Simulation summary

According to PBE, CaCeO7Zr2 (space group Imma) (+3% biaxial strain in (100), no Poisson relaxation) has a mean in-plane stress (negative in compression) of 8.857 GPa.

According to PBE, ordered CdIn1.5Ga0.5O4 (space group R-3m) (+1.6% biaxial strain in (0001), no Poisson relaxation) has a mean in-plane stress (negative in compression) of 4.683 GPa.